First-principles data

LAK gives the (110) surface of BSi2As (space group #122) (3.6 Å thick layer) an electron affinity χ of 4.46 eV. HSE gives the (010) surface of vanadium sulfide (V3S4) (space group #12) (6.4 Å thick layer) (remark: not the ground state) an electron affinity χ of 4.63 eV. HSEsol predicts that the (11-20) surface of francium niobium fluoride (FrNbF6) (space group #148) (8.1 Å thick layer) has an electron affinity χ of 3.57 eV. r²SCAN predicts that the (001) surface of cesium zinc bromide (CsZnBr3) (space group #12) (11.6 Å thick layer) has an electron affinity χ of 1.95 eV. HSEsol predicts that the (010) surface of potassium gold silver oxide (K2AuAgO4) (space group #38) (6.4 Å thick layer) has an electron affinity χ of 3.47 eV. HSE predicts that the (010) surface of magnesium gallium germanide (Mg2GaGe) (space group #11) (4.0 Å thick layer) has an electron affinity χ of 3.84 eV. HSE gives the (010) surface of strontium cerium oxide (Sr2CeO4) (space group #55) (10.3 Å thick layer) an electron affinity χ of 1.05 eV. r²SCAN predicts that the (010) surface of lithium cadmium indium selenide (LiCdInSe3) (space group #8) (6.3 Å thick layer) has an electron affinity χ of 3.97 eV. GGA-PBEsol gives the (010) surface of strontium yttrium copper selenide (SrYCuSe3) (space group #11) (8.1 Å thick layer) an electron affinity χ of 3.26 eV. HSE03 gives a 2D sheet of Pb2HgO2Cl2 (space group #12) (2 layers thick) an electron affinity χ of 3.14 eV. r2SCAN+rVV10 gives the (010) surface of arsenopyrite-type FeAsSe (11.6 Å thick layer) an electron affinity χ of 4.74 eV. HSE03+SOC predicts that the (11-20) surface of Cd2ZnS2Te (space group #156) (6.2 Å thick layer) has an electron affinity χ of 3.68 eV. r2SCAN+D3(BJ) predicts that the (0001) surface of LaLuO3 (space group R-3) (10.2 Å film) has an electron affinity χ of 0.55 eV. r2SCAN+D4 predicts that the (010) surface of potassium mercury chloride (K2HgCl4) (space group #12) (10.4 Å thick layer) has an electron affinity χ of 4.14 eV. HSE gives the (10-10) surface of cadmium tin selenide (CdSn3Se4) (space group #166) (3.6 Å thick layer) an electron affinity χ of 4.23 eV. GGA-PBEsol gives the (010) surface of rubidium carbide (RbC) (space group #62) (11.7 Å thick layer) an electron affinity χ of 0.72 eV. r2SCAN+rVV10 predicts that the (001) surface of lanthanum chromium oxide (La2CrO6) (space group #15) (8.0 Å thick layer) has an electron affinity χ of 2.93 eV. r2SCAN+D3(BJ) predicts that a sheet of MgI2 (space group P3m1) (2 layers) has an electron affinity χ of 2.53 eV. GAM gives the (110) surface of potassium lithium gallium arsenide (K2LiGaAs2) (space group #64) (14.4 Å thick layer) an electron affinity χ of 2.45 eV. r²SCAN predicts that the (110) surface of Pb3Sn3SeTe5 (space group #10) (7.7 Å thick layer) has an electron affinity χ of 4.06 eV. HSE predicts that the (100) surface of BaSr2RhO5 (space group Immm) (5.7 Å film) (remark: doubtful) has an electron affinity χ of 2.77 eV. HSE predicts that the (010) surface of BaCaSn intermetallic (space group #62) (10.5 Å thick layer) has an electron affinity χ of 2.35 eV. vdW-DF-C09 gives substitutional P on the S site (P_S) (next to 1 Cr and 2 In) in a sheet of indium chromium sulfide (InCrS3) (sublattice concentration 1/12) (remark: doubtful) an electron affinity χ of 5.83 eV. r²SCAN gives the (010) surface of Mg3S2Se (space group #71) (5.3 Å thick layer) an electron affinity χ of 2.31 eV. r²SCAN gives the (110) surface of α-cristobalite AlPO4 (5.1 Å thick layer) an electron affinity χ of 2.18 eV. optB88-vdW gives the (001) surface of SrAg2GeS4 (space group I222) (7.6 Å film) an electron affinity χ of 4.16 eV. GGA-PBEsol gives the (010) surface of In2Al3P4Sb (space group #8) (4.1 Å thick layer) an electron affinity χ of 3.73 eV. r2SCAN+rVV10 gives a 2D sheet of YTeBr (space group #59) (1 layer thick) an electron affinity χ of 3.96 eV. SCAN predicts that a sheet of SbSeCl (space group P63mc) (2 layers) (remark: doubtful) has an electron affinity χ of 6.03 eV. WC predicts that the (010) surface of lithium titanium oxide (Li2TiO3) (space group #15) (12.8 Å thick layer) has an electron affinity χ of 4.36 eV. PBEsol+D3(BJ) predicts that the (100) surface of α-Mg2C3 (7.9 Å thick layer) has an electron affinity χ of 3.89 eV. HISS gives the (100) surface of Ba5SSe4 (space group Immm) (9.2 Å film) an electron affinity χ of 1.60 eV.